DFT results

| crystal | space group | system | theory | remark | result |
|---|---|---|---|---|---|
| NbPtS<sub>4</sub>Se<sub>2</sub>Sn | - | two-dimensional structure | PBEsol | - | mixing energy relative to isostructural NbSnPtS<sub>6</sub> and NbSnPtSe<sub>6</sub> sheets 11.40 meV atom⁻¹ |
| Cd<sub>5</sub>STe<sub>4</sub> | Cm | P on the Te site (site 1 of 4), 1 in 12 | LAK | - | theoretical widest band gap in the vicinity of the Fermi level 0.941 eV; theoretical energy of the lowest unoccupied state relative to the highest occupied state 0.000 eV |
| SSe<sub>5</sub>Sn<sub>3</sub> | Cm | two-dimensional structure, 2 layers | LDA | doubtful | CBM effective mass 0.31 m_0 |
| C<sub>5</sub>Hf<sub>3</sub>N<sub>3</sub>Nb<sub>5</sub> | Amm2 | - | r2SCAN | - | theoretical band gap 0.0 eV |
| NiPt3Si4 | I4mm | neutral Pt vacancy (6-fold site), 32-atom cell | r2SCAN | - | electronic density of states near the Fermi level (within about 0.4 eV) 0.246 states/eV per atom |
| C<sub>3</sub>NbSi<sub>2</sub> | P3m1 | - | PBEsol | - | lattice constant a 3.149 Å; c-axis length 8.058 Å |
| SSeW | Pm | two-dimensional structure, 1 layer | PBE+D3(BJ) | doubtful | ionisation energy 5.0 eV |
| AsGa<sub>6</sub>P<sub>3</sub>Sb<sub>2</sub> | P1 | - | r2SCAN | - | theoretical widest band gap in the vicinity of the Fermi level 0.767 eV; theoretical energy of the lowest unoccupied state relative to the highest occupied state 0.767 eV |
| LuYO3 | P3m1 | (11-20) surface, 3.6 Å film | BLYP | doubtful: it includes the strain energy of another functional's geometry | surface energy γ 1.1 J/m2 |
| GeSSeSn | Pmn2<sub>1</sub> | - | r2SCAN | doubtful: it includes the strain energy of another functional's geometry | E<sub>f</sub> -0.3 eV atom⁻¹ |
| GaIn<sub>3</sub>N<sub>4</sub> | Pm | - | PBEsol | - | volume per atom 14 Å³ per atom |
| PdPtSe<sub>4</sub>(001) slab | P2<sub>1</sub>/c | 8.9 Å film | PBE | - | ionisation energy 4.8 eV |